Calculated properties

Al₃RhHf₂ (R3̄m, no. 166) by PBEsol → compression modulus 150 GPa
CuAg₂SbSe₄ (I4̄2m, no. 121) by PET-MAD-S 1.6 (machine-learned potential) → compression modulus 52 GPa
Ga₂AgHf₃ (P4/mmm, no. 123) by PBEsol → compression modulus 124 GPa
PbGe₃Si₆ (Imm2, no. 44) by PET-OMAD-S (machine-learned potential) → compression modulus 71 GPa
Ru₃Ir₅ (P4/mmm, no. 123) by SevenNet-l3i5 (machine-learned potential) → compression modulus 342 GPa
Na₂RbCsS₂ (P4mm, no. 99) by SOGGA11 → compression modulus 10 GPa
Hg2SiGeP4 (I-4) by PET-OMat-S (machine-learned potential) → compression modulus 69 GPa
In2Ga3AsBi4 (Imm2) by PBEsol → compression modulus 42 GPa
AgBa₂O₂F (R3̄m, no. 166) by PET-OMAD-S (machine-learned potential) → compression modulus 49 GPa
Ga2Al2As3Bi (Cmm2) by LDA → compression modulus 66 GPa
Na2BaSrSb2 (P-4m2) by HISS → compression modulus 25 GPa
Rh₄ZrMg₃ (P4/mmm, no. 123) by MACE-MPA-0 (machine-learned potential) → compression modulus 130 GPa
InCu₂TlCl₆ (R3̄, no. 148) by vdW-DF-cx → compression modulus 24 GPa
FeLu₂KO₆ (R3̄, no. 148) by PBEsol → compression modulus 82 GPa
In2Ga5P6Sb (R3m) by PET-OMAD-S (machine-learned potential) → compression modulus 68 GPa
Ru₂BaS₄O₂ (C2, no. 5) by MACE-MPA-0 (machine-learned potential) (remark: doubtful: it relaxed to a cell whose proportions differ from the given one's by over 8%) → compression modulus 32 GPa